Computed values

Rh$_2$In$_9$ (space group P2$_1$/c, monoclinic) by PET-OMAD-S (machine-learned potential) -> lowest Γ-point phonon frequency excluding acoustic modes (imaginary reported as negative) 14.72 1/cm
CaV$_4$O$_8$ (space group P1, triclinic) by mBEEF -> density of electronic states g(E) within roughly 0.4 eV on either side of the Fermi level 0.269 states/eV per atom, spin polarization P close to the Fermi level 99.99 %, maximum local spin moment 1.903 Bohr magnetons